| Compound | System | Method | Remark | Result |
|---|---|---|---|---|
| gas-phase dissociative ionization e⁻ + AsMe2 → AsMe⁺ + CH3 + 2 e⁻ | - | PBE0-D3(BJ)//ωB97X-D3(BJ) | not checked against measurements | thermodynamic threshold energy at 0 K 11.14 eV |
| the reaction MoF6* + SiH3* → MoF5* + SiH3F* on Mo(111) | - | optB88-vdW//rev-vdW-DF2 | this method puts whole depositions too far uphill | reaction energy with each species adsorbed separately -0.83 eV |
| a-SiO₂ with an OH site density of 4.1 sites/nm² | reaction [C5H13O2Si]* + Mo(cht)(CO)3 → [C5H13O2Si]Mo(cht)(CO)2* + CO (Mo(cht)(CO)3 = tricarbonyl(cycloheptatriene)molybdenum) at a full inhibitor layer of trimethoxy(propyl)silane (bound by Si(nPr)(OMe)3 + H* → SiC5H13O2* + CH4O; 2.8 per nm²), less one molecule per cell,, 1.45 nm² cell, gas at 10 Pa | transition-state theory on r²SCAN+rVV10 | not checked against measurements; from a constrained structure, not a true saddle; one patch of a glass that a learned potential made; the constraint may raise the top; the slab has a lower form; with estimated vibrations | log10 of the site-normalized net reaction rate in s⁻¹ at 150 °C, with competing channels neglected -15.6; log10 of the site-normalized net reaction rate in s⁻¹ at 250 °C, with competing channels neglected -12.9; log10 of the site-normalized net reaction rate in s⁻¹ at 350 °C, with competing channels neglected -11.1 |
| an isolated pair of neutral Mn and Cd atoms | lowest electronic state found, spin-unrestricted | scalar-relativistic ωB97M-V | unlike r2SCAN's | net number of unpaired electrons at 0.8 Å 1 |